Tl₂MnIn₂Cl₆ in C2/m by r2SCAN+U+rVV10 => net magnetization 0.00 μB/atom
KRhPbH₆ in F4̄3m by DFT-r2SCAN => E_f -0.15 eV/atom
Cs₃NpSn₂Te₆ in C2/m by r2SCAN+rVV10 => electronic density of states N(EF) with SO coupling 0.41 per eV per atom
Ti₂Zn₃Ga₃ in Pmmm by DFT-r2SCAN => interband part of Im ε(ω) at a photon energy of 3 eV 14, interband part of Im ε(ω) at a photon energy of 5 eV 17
AgGa₅Te₈ in P4̄2m by r2SCAN+rVV10 => me* in the ab plane 0.23 m_0, effective electron mass in the c direction 0.28 m_0
Ba₄AgZr₃O₁₂ in Im3̄m by DFT-r2SCAN => unscreened plasma energy of the conduction electrons 2.41 eV, lowest-energy plasmon 1.18 eV, width Δ(ħω) of the transparency band above the plasmon 0.27 eV, solar absorptance at zero transmittance 75 %, visible transmittance T_vis at a film thickness of 10 nm 85 %, absorptive part ε2 of the interband dielectric function averaged from 800 to 2500 nm 3.1
SrAgSbS₃ in P2₁/m by DFT-r2SCAN => centre of gravity of the occupied S 3p states with respect to the top of the valence band -2.71 eV
BaAg₃S₃ in P6₃/m by r2SCAN+rVV10 => cell volume per atom 25.4 Å³ per atom
MgHfRhIn in P4mm by DFT-r2SCAN => intraband plasma frequency 3.27 eV, r.m.s. Fermi speed 4.90 ×10⁵ m/s, bulk resistivity × electron mean free path 24.7 ×10⁻¹⁶ Ω m², minimum plasma energy ħω_p 3.19 eV, largest principal plasma frequency 3.30 eV, ρλ product along the best axis 23.5 ×10⁻¹⁶ Ω m²
Tl₆PuO₁₂ in R3̄ by DFT-r2SCAN => per-atom electron population of the occupied Pu(5f) states 4.7, occupied Pu 5f band center relative to the Fermi level -3.16 eV, per-atom electron population of the occupied O(2p) states 4.7, occupied O 2p band center relative to the Fermi level -3.74 eV
CsK₂BP₂ in C2/c by DFT-HSE06 => calculated Eg^dir 2.83 eV, calculated band gap including spin-orbit coupling 2.39 eV
ordered CuW₀.₇₅Mo₀.₂₅O₄ in P1 by r2SCAN+U => Cu-site μ_spin magnitude (incl. SOC) 0.73 μ_B
Dy₃Ni₆Si₂ in Im3̄m by DFT-r2SCAN => L* 85, CIELAB a* -5, b* 16, CIE 1976 a,b chroma 17
CaMgBi₂ in P4/nmm by r2SCAN+rVV10 => width of the hyperbolic region 1.23 eV, absorptive part ε2 of the interband dielectric function averaged from 800 to 2500 nm 2.7
CaLaPd5As2 in P4/mmm by DFT-r2SCAN => NN Pd–As separation 2.47 Å, NN Ca–Pd separation 2.92 Å, nearest-neighbour Pd–Pd distance 2.92 Å, NN La–Pd separation 3.28 Å
Ba₃AgSi₂O₈ in C2/m by DFT-r2SCAN => per-atom electron population of the occupied Ag(4d) states 9.5, centre of gravity of the occupied Ag 4d states with respect to the top of the valence band -2.84 eV, per-atom electron population of the occupied Ba(5p) states 5.9, centre of gravity of the occupied Ba 5p states with respect to the top of the valence band -10.67 eV, per-atom electron population of the occupied Si(3p) states 0.9, centre of gravity of the occupied Si 3p states with respect to the top of the valence band -3.58 eV
Cs₂Nd₂PaS₆ in C2/m by r2SCAN+rVV10 (remark: 4f levels left out) => energy above the convex hull 19 meV/atom, mass density 4.47 g/cm3, total mag. moment w/o 4f contribution 1 μB per formula unit, E_form (SOC) -2.060 eV/atom
LaIr₂Al₅ in Immm by DFT-r2SCAN => cell volume per atom 18.5 Å³ per atom
C₃H₈N₁₀O₄ in P1̄ by r2SCAN+rVV10 => electron effective mass me* (10° off the b-axis) 2.8 m_0, effective mass of electrons along the crystallographic a axis 6.6 m_0
Sc2H2BrCl3 in P3m1 by DFT-HSE06 => calculated E_gap 3.93 eV
KUI₂Br₈ in P1̄ by r2SCAN+rVV10 => centre of gravity of the occupied I 5p states with respect to the top of the valence band -1.21 eV, per-atom electron population of the occupied Br(4p) states 5.2, centre of gravity of the occupied Br 4p states with respect to the top of the valence band -2.08 eV
Sc2WFe3 in P63/mmc by DFT-r2SCAN => optical dielectric constant (real part, 633 nm) -3.4, imaginary dielectric function ε2(633 nm) 20
Ba2HoNbO6 in Fm-3m by DFT-r2SCAN => per-atom electron population of the occupied O(2p) states 5.1, centre of gravity of the occupied O 2p states with respect to the top of the valence band -1.67 eV
Ca₃Pd₄Sn₇ in C2/m by DFT-r2SCAN => NN Pd–Sn separation 2.67 Å, NN Ca–Pd separation 3.23 Å, NN Ca–Sn separation 3.25 Å